Calculated properties

Task: estimate the DFT-LDA result for a neutral N vacancy defect in C1 Hf1 N1 Ta1 [R3m, no. 160] (supercell size: 28 atoms).
Answer: average DOS within approximately ±0.4 eV of the Fermi level 0.320 states/eV per atom

Task: estimate the r²SCAN result for substitutional vanadium on the Ti site (site 2 of 2) in C1 Hf2 N4 Ti3 [R-3m, no. 166] (1 out of 12).
Answer: average DOS within approximately ±0.4 eV of the Fermi level 0.365 states/eV per atom

Task: estimate the GGA-PBEsol result for Al1 B1 Mo1 [C2/c, no. 15].
Answer: average DOS within approximately ±0.4 eV of the Fermi level 0.235 states/eV per atom

Task: estimate the r²SCAN result for substitutional Ag on the Pt site in L1₁-ordered PtCu (x_Ag = 25%).
Answer: average DOS within approximately ±0.4 eV of the Fermi level 0.425 states/eV per atom

Q: What does r²SCAN give for Pd1 Sn4 [Ccce, no. 68]?
A: The average DOS within approximately ±0.4 eV of the Fermi level is 0.366 states/eV per atom and the maximum zone-centre vibrational frequency of the computational cell is 156.6 cm-1.

Q: What does LAK give for a neutral Ti vacancy defect in Be12 Ti1 [I4/mmm, no. 139] (supercell size: 52 atoms)?
A: The average DOS within approximately ±0.4 eV of the Fermi level is 0.185 states/eV per atom.

Task: estimate the revTPSS result for C2 Mo3 N2 Ti1 [P-3m1, no. 164].
Answer: average DOS within approximately ±0.4 eV of the Fermi level 0.323 states/eV per atom

Q: What does optB88-vdW give for Ti4Sb3 [I-43d]?
A: The average DOS within approximately ±0.4 eV of the Fermi level is 0.931 states/eV per atom.